Simulation summary

With r2SCAN meta-GGA, we obtain for AuZnAl (Fddd, orthorhombic) an unscreened Drude plasma frequency ħω_p of 7.05 eV, a lowest unscreened intraband plasma energy over electric-field directions of 6.57 eV, a ħω of the lowest plasmon of 8.84 eV, a negative of the ratio of the real to the imaginary part of the permittivity at 633 nm of 3.1, an absorptance averaged over the solar spectrum in the opaque limit of 18 % and a visible light transmission (VLT) through a 10 nm film of 43 %.

Calculations on Cu5Sn (C2/m, monoclinic) with r2SCAN meta-GGA yield an unscreened Drude plasma frequency ħω_p of 8.11 eV, a lowest unscreened intraband plasma energy over electric-field directions of 7.77 eV, a ħω of the lowest plasmon of 15.11 eV, a negative of the ratio of the real to the imaginary part of the permittivity at 633 nm of 0.81, an absorptance averaged over the solar spectrum in the opaque limit of 24 % and a visible light transmission (VLT) through a 10 nm film of 32 %.

With r2SCAN meta-GGA, we obtain for HfPtAu2 (Pmmn, orthorhombic) an unscreened Drude plasma frequency ħω_p of 4.33 eV, a lowest unscreened intraband plasma energy over electric-field directions of 3.66 eV, a ħω of the lowest plasmon of 12.49 eV, an absorptance averaged over the solar spectrum in the opaque limit of 48 %, a visible light transmission (VLT) through a 10 nm film of 26 % and a hyperbolic window width of 0.00 eV.

With r2SCAN meta-GGA, we obtain for CoCuSb (P4/nmm, tetragonal) an unscreened Drude plasma frequency ħω_p of 4.90 eV, a lowest unscreened intraband plasma energy over electric-field directions of 4.15 eV, a ħω of the lowest plasmon of 15.66 eV, an absorptance averaged over the solar spectrum in the opaque limit of 45 %, a visible light transmission (VLT) through a 10 nm film of 28 % and a hyperbolic window width of 0.00 eV.

With r2SCAN meta-GGA, we obtain for Sc4Pd2CuIn (R-3m, rhombohedral) an unscreened Drude plasma frequency ħω_p of 4.17 eV, a lowest unscreened intraband plasma energy over electric-field directions of 4.09 eV, a ħω of the lowest plasmon of 12.49 eV, a negative of the ratio of the real to the imaginary part of the permittivity at 633 nm of 0.10, an absorptance averaged over the solar spectrum in the opaque limit of 43 % and a visible light transmission (VLT) through a 10 nm film of 48 %.

With r2SCAN meta-GGA, we obtain for Ir4AlB3 (Pmmm) an unscreened Drude plasma frequency ħω_p of 4.98 eV, a lowest unscreened intraband plasma energy over electric-field directions of 4.13 eV, an absorptance averaged over the solar spectrum in the opaque limit of 49 %, a visible light transmission (VLT) through a 10 nm film of 30 %, a hyperbolic window width of 0.00 eV and an average interband dielectric loss factor ε″ over the 800–2500 nm band of 20.

With r2SCAN meta-GGA, we obtain for BaScCo4P4 (P4/mmm, tetragonal) an unscreened Drude plasma frequency ħω_p of 3.63 eV, a lowest unscreened intraband plasma energy over electric-field directions of 2.29 eV, a ħω of the lowest plasmon of 22.18 eV, an absorptance averaged over the solar spectrum in the opaque limit of 48 %, a visible light transmission (VLT) through a 10 nm film of 37 % and a hyperbolic window width of 0.00 eV.

Calculations on Mg3Pd3Ga8 (Immm, orthorhombic) with r2SCAN meta-GGA yield an unscreened Drude plasma frequency ħω_p of 5.10 eV, a lowest unscreened intraband plasma energy over electric-field directions of 4.13 eV, a ħω of the lowest plasmon of 14.39 eV, a negative of the ratio of the real to the imaginary part of the permittivity at 633 nm of 0.22, an absorptance averaged over the solar spectrum in the opaque limit of 32 % and a visible light transmission (VLT) through a 10 nm film of 17 %.

With r2SCAN meta-GGA, we obtain for BaPt2Si2 (Fddd, orthorhombic) an unscreened Drude plasma frequency ħω_p of 3.81 eV, a lowest unscreened intraband plasma energy over electric-field directions of 3.28 eV, a ħω of the lowest plasmon of 12.27 eV, a negative of the ratio of the real to the imaginary part of the permittivity at 633 nm of 0.42, an absorptance averaged over the solar spectrum in the opaque limit of 40 % and a visible light transmission (VLT) through a 10 nm film of 39 %.

With r2SCAN meta-GGA, we obtain for Cr4RhIr (F-43m, cubic) an unscreened Drude plasma frequency ħω_p of 3.91 eV, a ħω of the lowest plasmon of 12.30 eV, an absorptance averaged over the solar spectrum in the opaque limit of 32 %, a visible light transmission (VLT) through a 10 nm film of 8 % and an average interband dielectric loss factor ε″ over the 800–2500 nm band of 79.

With r2SCAN meta-GGA, we obtain for Mg3Zn2In (Cmmm, orthorhombic) an unscreened Drude plasma frequency ħω_p of 8.91 eV, a lowest unscreened intraband plasma energy over electric-field directions of 8.75 eV, a ħω of the lowest plasmon of 11.67 eV, a negative of the ratio of the real to the imaginary part of the permittivity at 633 nm of 1.5, an absorptance averaged over the solar spectrum in the opaque limit of 14 % and a visible light transmission (VLT) through a 10 nm film of 19 %.

Calculations on ScCoSi2 (Pnma, orthorhombic) with r2SCAN meta-GGA yield an unscreened Drude plasma frequency ħω_p of 2.30 eV, a lowest unscreened intraband plasma energy over electric-field directions of 1.18 eV, a ħω of the lowest plasmon of 18.69 eV, an absorptance averaged over the solar spectrum in the opaque limit of 48 %, a visible light transmission (VLT) through a 10 nm film of 17 % and a hyperbolic window width of 0.00 eV.

With r2SCAN meta-GGA, we obtain for La2Cu3Au (Fmmm, orthorhombic) an unscreened Drude plasma frequency ħω_p of 4.69 eV, a lowest unscreened intraband plasma energy over electric-field directions of 4.02 eV, a ħω of the lowest plasmon of 11.62 eV, a negative of the ratio of the real to the imaginary part of the permittivity at 633 nm of 1.7, an absorptance averaged over the solar spectrum in the opaque limit of 33 % and a visible light transmission (VLT) through a 10 nm film of 51 %.

With r2SCAN meta-GGA, we obtain for Ag6SF5 (C2/m, monoclinic) an unscreened Drude plasma frequency ħω_p of 1.65 eV, a lowest unscreened intraband plasma energy over electric-field directions of 0.84 eV, a ħω of the lowest plasmon of 0.93 eV, an optical transparency window width ΔE above the plasmon of 0.11 eV, an absorptance averaged over the solar spectrum in the opaque limit of 80 % and a visible light transmission (VLT) through a 10 nm film of 76 %.

With r²SCAN+rVV10, we obtain for BaLaCl4 (C2/c, monoclinic) an unscreened Drude plasma frequency ħω_p of 1.75 eV, a lowest unscreened intraband plasma energy over electric-field directions of 0.10 eV, a ħω of the lowest plasmon of 1.26 eV, an interband absorption onset energy of 0.36 eV, an optical transparency window width ΔE above the plasmon of 0.31 eV and an absorptance averaged over the solar spectrum in the opaque limit of 81 %.

Calculations on HfRh2Ag (P4/mmm, tetragonal) with r2SCAN meta-GGA yield an unscreened Drude plasma frequency ħω_p of 4.18 eV, a lowest unscreened intraband plasma energy over electric-field directions of 3.63 eV, a ħω of the lowest plasmon of 12.72 eV, an absorptance averaged over the solar spectrum in the opaque limit of 45 %, a visible light transmission (VLT) through a 10 nm film of 13 % and a hyperbolic window width of 0.00 eV.